{"compound": "aqueous-phase peracetic acid oxidation of the Si-Ge bond in a SiH2(OH)-Ge(GeH3)3 cluster representing SiGe", "system": "stepwise oxidation mechanism, 3 additional explicit waters, etchant concentration 1 mol/L", "method": "ωB97M-V/SMD//B3LYP-D4", "remark": "this method missed its lab check", "electronic energy of the post-reaction complex with respect to the separated reactants [kJ mol⁻¹]": -498.4}
{"compound": "the aqueous cleavage of the Si-N bond of Si(OSiH3)(NH2)2-NHSiH3 (a cluster model of silicon oxynitride) by acid hydrolysis with H3O⁺", "system": "3 further explicit waters, etchant at 1 mol/L, associative path", "method": "ωB97M-V/SMD//B3LYP-D4", "remark": "this method missed its lab check", "electronic energy of the post-reaction complex with respect to the separated reactants [kJ mol⁻¹]": -187.8}
{"compound": "aqueous cleavage of the Si-N bond of Si(NHSiH3)3-NH2 (a cluster model of silicon nitride) by water (helped by acetic acid)", "system": "3 additional explicit water molecules, 1 M etchant, associative mechanism", "method": "ωB97M-V/SMD//B3LYP-D4", "remark": "this method missed its lab check", "electronic energy of the post-reaction complex with respect to the separated reactants [kJ mol⁻¹]": -120.3}
{"compound": "H3PO4-assisted hydrolysis of the Si–N bond in the silicon oxynitride cluster model Si(NHSiH3)(OSiH3)(OH)-NHSiH3 in aqueous solution", "system": "3 additional explicit water molecules, 1 M etchant, associative mechanism", "method": "ωB97M-V/SMD//B3LYP-D4", "remark": "this method missed its lab check", "electronic energy of the post-reaction complex with respect to the separated reactants [kJ mol⁻¹]": -99.2}
{"compound": "Si(OH)3–OSiF3 + H2O (aqueous Si–O cleavage assisted by H3PO4, SiO2 cluster model)", "system": "3 additional explicit water molecules, 1 M etchant, associative mechanism", "method": "ωB97M-V/SMD//B3LYP-D4", "remark": "this method missed its lab check", "electronic energy of the post-reaction complex with respect to the separated reactants [kJ mol⁻¹]": -32.6}
{"compound": "Si–O bond cleavage in Si(OH)2F-OSiH3 (SiO2 cluster model) by HF with H3PO4 in aqueous solution", "system": "3 additional explicit water molecules, 1 M preassociated etchant, associative pathway", "method": "ωB97M-V/SMD//B3LYP-D4", "remark": "this method missed its lab check", "electronic energy of the post-reaction complex with respect to the separated reactants [kJ mol⁻¹]": -47.9}
{"compound": "Hf silicate Hf-O bond cleavage by H3PO4 (Hf(OH)3-OSi(OH)3 cluster, water as solvent)", "system": "3 added explicit waters, c(etchant) = 1 mol/L, via initial addition of the new group to the metal", "method": "ωB97M-V/SMD//B3LYP-D4", "remark": "this method missed its lab check; includes the metal's uptake of water; the metal may hold too few waters; forms with a further bridge, which can be much lower, were left out", "electronic energy of the post-reaction complex with respect to the separated reactants [kJ mol⁻¹]": -147.5}
{"compound": "aqueous cleavage of the Ge-Ge bond of Ge(GeH3)(OH)2-GeH3 (a cluster model of germanium) by HF with acetic acid", "system": "3 additional explicit water molecules, 1 M preassociated etchant, associative pathway", "method": "ωB97M-V/SMD//B3LYP-D4", "remark": "this method missed its lab check", "electronic energy of the post-reaction complex with respect to the separated reactants [kJ mol⁻¹]": -65.4}
{"compound": "HF-induced splitting of GaCl2(H2O)-AsH2 (GaAs model cluster) at its Ga–As bond under aqueous conditions", "system": "3 added explicit waters, c(etchant) = 1 mol/L, via initial addition of the new group to the metal", "method": "ωB97M-V/SMD//B3LYP-D4", "remark": "this method missed its lab check; includes the metal's uptake of water; the metal may hold too few waters", "electronic energy of the post-reaction complex with respect to the separated reactants [kJ mol⁻¹]": -49.7}
{"compound": "Sc–O bond cleavage in Sc(OH)2(H2O)-OSc(OH)2(H2O) (a cluster model of Sc2O3) by H2O2 in aqueous solution with the reagent's O–O bond left intact", "system": "3 added explicit waters, c(etchant) = 1 mol/L, via initial addition of the new group to the metal", "method": "ωB97M-V/SMD//B3LYP-D4", "remark": "this method missed its lab check; includes the metal's uptake of water; the metal may hold too few waters; forms with a further bridge, which can be much lower, were left out", "electronic energy of the post-reaction complex with respect to the separated reactants [kJ mol⁻¹]": -131.4}
{"compound": "reaction of the HF2⁻ anion with SiF3–GeH3 (model compound for SiGe) that cleaves the Si–Ge linkage in water", "system": "3 additional explicit water molecules, 1 M etchant, associative mechanism", "method": "ωB97M-V/SMD//B3LYP-D4", "remark": "this method missed its lab check; a structure keeps a stray imaginary mode", "electronic energy of the post-reaction complex with respect to the separated reactants [kJ mol⁻¹]": -209.1}
{"compound": "aqueous reaction Si(NH2)3-N(SiH3)2 + H2F3⁻ (Si–N scission, SiN_x cluster model)", "system": "3 additional explicit water molecules, 1 M etchant, associative mechanism", "method": "ωB97M-V/SMD//B3LYP-D4", "remark": "this method missed its lab check", "electronic energy of the post-reaction complex with respect to the separated reactants [kJ mol⁻¹]": -156.7}